{"formula": "SrIn2SnO6", "sg": "R3", "case": "neutral In vacancy (site 2 of 2), 40-atom cell, from the pure elements", "xc": "DFT-r2SCAN", "ΔE_f [eV]": 8.8}
{"formula": "monoclinic CaMg3Zn", "sg": "P2_1/m, #11", "case": "(010) surface, film 6.4 angstroms in thickness", "xc": "r2SCAN+D3(BJ)", "remark": "doubtful", "density of states N(E) averaged over approximately E_F ± 0.2 eV [states/eV per atom]": 0.511}
{"formula": "monoclinic BeMg2SeS2", "sg": "Cm, #8", "xc": "r2SCAN+D4", "remark": "doubtful", "CBM effective mass [m_0]": 0.42}
{"formula": "rhombohedral Ca4IrO6", "sg": "R-3c, #167", "case": "tin on the iridium site (Sn_{Ir}), on 1 of 4 sublattice sites", "xc": "DFT-PBEsol", "substitutional energy [eV]": -2.2}
{"formula": "monoclinic Au3Ag2Zn2", "sg": "C2/m, #12", "case": "(001) surface, film 6.3 angstroms in thickness", "xc": "DFT-PBEsol", "E_vac − E_F [eV]": 4.8}
{"formula": "monoclinic AlIn2GaSe2S2", "sg": "Cm, #8", "xc": "SCAN+rVV10", "orientationally averaged effective hole mass (harmonic average) [m_0]": 0.362}
{"formula": "Mg2Pd3Sn2", "sg": "R3m", "case": "neutral Sn vacancy (11-fold site), 28-atom cell, from the pure elements", "xc": "LAK", "remark": "doubtful: it includes the strain energy of another functional's geometry", "ΔE_f [eV]": 1.4}
{"formula": "monoclinic Mg3VO4", "sg": "P2/c, #13", "case": "neutral antisite vanadium on the magnesium sublattice (site 2 of 3), 32-atom supercell, referenced to the pure elements", "xc": "BEEF-vdW", "remark": "doubtful: it includes the strain energy of another functional's geometry", "ΔE_f [eV]": 2.4}
{"formula": "trigonal ZrTi2Te6", "sg": "P-31m, #162", "xc": "DFT-r2SCAN", "density of states N(E) averaged over approximately E_F ± 0.4 eV [states/eV per atom]": 0.416}
{"formula": "monoclinic Ca3Mg3Pd5AuGa6", "sg": "C2/m, #12", "case": "near configuration", "xc": "DFT-r2SCAN", "density of states N(E) averaged over approximately E_F ± 0.4 eV [states/eV per atom]": 0.381}
{"formula": "tetragonal YNi4Sb2", "sg": "P4_2/mnm, #136", "xc": "PET-OMat-S (machine-learned potential)", "elastic stiffness constant C44 [GPa]": 50.55, "Voigt-Reuss-Hill Poisson ratio ν_VRH": 0.347, "polycrystalline longitudinal sound velocity [km/s]": 4.646, "transverse sound velocity v_t of the polycrystalline aggregate [km/s]": 2.250, "Debye temperature (elastic) [K]": 296.6}
{"formula": "tetragonal RhCo6Pt", "sg": "P4/mmm, #123", "case": "neutral platinum vacancy (V_{Pt}), 32-atom supercell, referenced to the pure elements", "xc": "DFT-PBEsol", "ΔE_f [eV]": 2.5}
{"formula": "orthorhombic MgIn2Ga", "sg": "F222, #22", "xc": "DFT-PBEsol", "calculated density [g/cm³]": 6.099, "mean distance to the closest neighbouring atom [Å]": 3.104, "avg. distance from In to its 12 NNs [Å]": 3.147, "avg. distance from Mg to its 12 NNs [Å]": 3.147}
{"formula": "NiSi", "case": "(001) film, ca. 8 Å thick, outermost nickel exchanged for titanium", "xc": "DFT-PBEsol", "density of states N(E) averaged over approximately E_F ± 0.2 eV [states/eV per atom]": 0.694}
{"formula": "LaFeCN", "sg": "P4/nmm", "case": "Co substituting for Fe, 1 in 8", "xc": "r2SCAN-L", "remark": "doubtful: it includes the strain energy of another functional's geometry", "substitutional energy [eV]": -0.4}
{"formula": "rhombohedral V3Cr2Al2", "sg": "R-3m, #166", "case": "(10-11) surface, film 14.3 angstroms in thickness", "xc": "MACE-MPA-0 (machine-learned potential)", "surface formation energy [J/m²]": 2.5}
{"formula": "monoclinic AlNbO4", "sg": "P2/c, #13", "case": "(001) surface, film 7.3 angstroms in thickness", "xc": "DFT-PBEsol", "surface formation energy [J/m²]": 1.5}
{"formula": "hexagonal BaRh2Sn", "sg": "P6_3/mmc, #194", "case": "(10-10) surface, film 11.8 angstroms in thickness", "xc": "PET-OMAD-S (machine-learned potential)", "surface formation energy [J/m²]": 1.3}
{"formula": "rhombohedral PbRu2TiO6", "sg": "R3, #146", "xc": "DFT-r2SCAN", "a-axis lattice constant [Å]": 5.333, "lattice constant c [Å]": 14.32}
{"formula": "tetragonal La2Ni2Ga", "sg": "P4/mbm, #127", "case": "(100) surface, film 3.6 angstroms in thickness", "xc": "DFT (LDA)", "E_vac − E_F [eV]": 2.6}
{"formula": "Ti8Al2C3NO2", "sg": "Cm", "xc": "DFT-HSE06", "remark": "doubtful: it includes the strain energy of another functional's geometry", "ΔE_mix vs. P-6m2 Ti4AlC2O and P-6m2 Ti4AlN2O [meV per atom]": -18.33}
{"formula": "monoclinic Sr3PtPd8", "sg": "C2/m, #12", "case": "neutral antisite platinum on the palladium sublattice (Pt_{Pd}) (6-fold site), 36-atom simulation cell", "xc": "DFT-r2SCAN", "mean outward relaxation of the nearest neighbours around the defect [Å]": -0.019, "displacement d_max of the most displaced host atom [Å]": 0.055}
{"formula": "trigonal SnSi7Ge8", "sg": "P3m1, #156", "case": "bismuth on the silicon site (Bi_{Si}) (site 1 of 3), 7.14% Bi-doped", "xc": "DFT (LDA)", "calculated energy gap between occupied and unoccupied states [eV]": 0.000}
{"formula": "orthorhombic NbV5CoRh", "sg": "Pmm2, #25", "xc": "DFT-r2SCAN", "transverse sound velocity v_t of the polycrystalline aggregate [km/s]": 3.693, "Debye temperature (elastic) [K]": 515.0}
{"formula": "monoclinic Pb3Sn3Te2Se4", "sg": "Cm, #8", "xc": "MACE-MPA-0 (machine-learned potential)", "transverse sound velocity v_t of the polycrystalline aggregate [km/s]": 1.410, "Debye temperature (elastic) [K]": 149.2}
{"formula": "monoclinic In4Ga2Te3Se3", "sg": "Cm, #8", "case": "sheet, 2 layers thick", "xc": "HISS", "calculated VBM–CBM gap [eV]": 1.8}
{"formula": "tetragonal Ca2Pd4Ge3Si", "sg": "P-4m2, #115", "case": "neutral antisite germanium on the calcium sublattice (Ge_{Ca}), 30-atom simulation cell", "xc": "BEEF-vdW", "density of states N(E) averaged over approximately E_F ± 0.4 eV [states/eV per atom]": 0.456}
{"formula": "Zr5C4N", "sg": "Immm", "case": "(010) surface, 7.0 Å film", "xc": "r2SCAN+SOC", "density of states N(E) averaged over approximately E_F ± 0.2 eV [states/eV per atom]": 0.199}
{"formula": "tetragonal Hg2SSe", "sg": "I-42d, #122", "case": "neutral mercury vacancy (V_{Hg}), 32-atom supercell, referenced to the pure elements", "xc": "DFT-HSE06", "remark": "doubtful: it includes the strain energy of another functional's geometry", "ΔE_f [eV]": 3.0}
{"formula": "rhombohedral TiCu2Al4", "sg": "R3m, #160", "case": "scandium on the titanium site (Sc_{Ti}), on 1 of 4 sublattice sites", "xc": "HISS", "density of states N(E) averaged over approximately E_F ± 0.4 eV [states/eV per atom]": 0.349}
{"formula": "MgCo2B2", "sg": "I4/mmm", "case": "Li substituting for Mg, 1 in 5", "xc": "MACE-MPA-0 (machine-learned potential)", "substitutional energy [eV]": 0.2}
{"formula": "monoclinic BiGaSe3", "sg": "P2_1/m, #11", "case": "(001) surface, film 20.0 angstroms in thickness", "xc": "DFT-HSE06", "mean distance to the closest neighbouring atom [Å]": 2.534, "vertical distance between the film's topmost and bottommost nuclei [Å]": 18.28, "smallest interatomic separation [Å]": 2.331}